Formula; Space group; Case; Functional; Remark; ΔEf [eV]
ordered PtS0.4Se0.6Te; P3m1, #156; Se_Pt (q = 0) (site 2 of 5), 60-atom cell, from the pure elements; r2SCAN+SOC; doubtful: it includes the strain energy of another functional's geometry; 1.9
Pt8In2P; P4/mmm; neutral In-on-Pt antisite (site 3 of 3), 33-atom cell, from the pure elements; PET-MAD-S 1.6 (machine-learned potential); -; 0.5
TiWCo3Al3; P-4m2, #115; V_Co (q = 0) (next to 4 Al, 4 Co and 4 W), 32-atom cell, from the pure elements; r2SCAN+rVV10; doubtful: it includes the strain energy of another functional's geometry; 2.2
BaPd6Si4; P-6m2; neutral Si vacancy (8-fold site), 33-atom cell, from the pure elements; r2SCAN+D3(BJ)+SOC; doubtful: it includes the strain energy of another functional's geometry; 1.2
MgRh2PdB; P4/mmm, #123; V_B (q = 0), 30-atom cell, from the pure elements; MACE-MPA-0 (machine-learned potential); -; 1.1
Pd4AuZn5; P4/mmm, #123; Zn_Au (q = 0), 40-atom cell, from the pure elements; MACE-MPA-0 (machine-learned potential); -; 0.4
Ca2MgAu4Ga3; P-4m2, #115; Au_Ga (q = 0) (4-fold site), 30-atom cell, from the pure elements; r2SCAN; -; 0.1
Sr6RhPt; P-31c, #163; Pt_i (q = 0), 32-atom cell, from the pure elements; optB88-vdW; doubtful: it includes the strain energy of another functional's geometry; -1.7
Ba2SiSe5; Cm, #8; V_Se (q = 0) (site 3 of 4), 32-atom cell, from the pure elements; HSE06; doubtful: it includes the strain energy of another functional's geometry; 0.2
Sc2ZrCoCu2Al3; Amm2; neutral Cu-on-Sc antisite, 36-atom cell, from the pure elements; r2SCAN; -; 2.0
V3C2; R-3c, #167; H_i (q = 0), 40-atom cell, V-rich; mBEEF; doubtful: it includes the strain energy of another functional's geometry; 0.0
Ba2Zn3In2; C2/m, #12; V_Zn (q = 0) (6-fold site), 28-atom cell, from the pure elements; r2SCAN; -; 0.7
Zr5AlC2; P-6m2, #187; V_C (q = 0), 32-atom cell, from the pure elements; PBEsol; -; 2.8
BaCuSi; P2_13, #198; Si_Cu (q = 0), 24-atom cell, from the pure elements; PET-MAD-S 1.6 (machine-learned potential); -; -0.4
TiNbCo4Ag2; P-4m2, #115; V_Ti (q = 0), 32-atom cell, from the pure elements; r2SCAN; doubtful; 2.0
HfCoSi; P4/nmm, #129; V_Hf (q = 0), 24-atom cell, from the pure elements; r2SCAN+rVV10; -; 4.3
ordered BaAg2Ga1.5Al0.5; C222, #21; Al_Ag (q = 0) (site 1 of 3), 30-atom cell, from the pure elements; SevenNet-0 (machine-learned potential); -; -0.1
PbC4O4; I4_1/amd, #141; V_C (q = 0) (3-fold site), 36-atom cell, from the pure elements; r2SCAN; -; 1.7
SrAu6Ga2; C2/m; neutral Au vacancy (9-fold site), 36-atom cell, from the pure elements; HSE06; doubtful: it includes the strain energy of another functional's geometry; 0.5
Ti3Ir2Ge3; P-62m, #189; Ti_Ir (q = 0), 24-atom cell, from the pure elements; MS0; -; 2.0
TiMo3S7Se; Pm, #6; V_S (q = 0) (site 3 of 7), 24-atom cell, from the pure elements; PET-OMat-S (machine-learned potential); doubtful: it includes the strain energy of another functional's geometry; 2.3
Hf2SnSb3; P-4m2, #115; V_Sb (q = 0) (5-fold site), 24-atom cell, from the pure elements; SCAN; doubtful: it includes the strain energy of another functional's geometry; 2.7
HfPt2NiSi4; Pm, #6; V_Pt (q = 0) (10-fold site), 32-atom cell, from the pure elements; PBEsol; -; 1.4
Cd2ZnS2Se; R3; neutral S vacancy (next to 2 Cd and 2 Zn), 48-atom cell, from the pure elements; r2SCAN; -; 3.0